DFT results

Calculations on iron incorporated on the germanium sublattice in a sheet of MgGeBr6 (sublattice concentration 1/4) with PBE yield a computed widest band gap in the vicinity of the Fermi level of 0.639 eV and a computed E_LUMO − E_HOMO of 0.257 eV.
With PBE+D3(BJ), we obtain for a two-dimensional structure of BiSb3Te6 (Pm, monoclinic) (1 ML) a cleavage energy E_cl of 0.5 J m⁻².
With MACE-MPA-0 (machine-learned potential), we obtain for the (11-20) surface of CdHgS2 (P3m1) (4.2 Å film) a surface formation energy of 0.2 J m⁻².
With PBE, we obtain for a (11-20) slab of SrSi2 (strontium disilicide) (~10 Å thick, outermost Sr replaced by Ca) a work function φ of 4.0 eV.
Calculations on a Ni2AuSn(110) slab (Fm-3m, cubic) (film 8.8 angstroms in thickness) with LDA yield a work function φ of 5.1 eV.
Calculations on ordered Sn0.2Si0.1Ge0.7 (Cm, monoclinic) with MACE-MPA-0 (machine-learned potential) yield an average volume per atom of 25 Å^3/atom.
With LDA, we obtain for a neutral manganese vacancy in MnPS3 (manganese phosphorus trisulfide) (C2/m, monoclinic) (30-site supercell) a total magnetic moment per cell of 3 Bohr magnetons and a maximum local spin moment of 3.990 Bohr magnetons.
With PBE+D3(BJ), we obtain for a CaZn2Si2(100) slab (Imm2, orthorhombic) (film 4.1 angstroms in thickness) a work function φ of 3.9 eV.
Measurements on In2O3 (Ia-3) find an ionisation energy of 8.15 eV. With PBE0+D3(BJ), we obtain for the (100) surface of In2O3 (indium(III) oxide) (C2/m, monoclinic) (film 19.3 angstroms in thickness) a VBM depth below vacuum of 7.9 eV.
With r2SCAN+SOC, we obtain for a TiWO4(100) slab (I-4m2, tetragonal) (film 7.8 angstroms in thickness) (remark: doubtful: it includes the strain energy of another functional's geometry) a surface formation energy of 1.0 J m⁻².
Calculations on a neutral titanium vacancy in TiS2 (titanium disulfide) (P-3m1, trigonal) (27-site supercell) with GFN1-xTB (tight binding) (remark: doubtful: it relaxed to a cell whose proportions differ from the given one's by over 8%) yield a D(E) averaged from about 0.4 eV below to about 0.4 eV above E_F of 0.633 states/eV per atom.
Calculations on a tetragonal double perovskite Sr2GaSbO6(100) slab (film 5.5 angstroms in thickness) with r2SCAN+D3(BJ) yield an E_vac − E_CBM of 2.9 eV.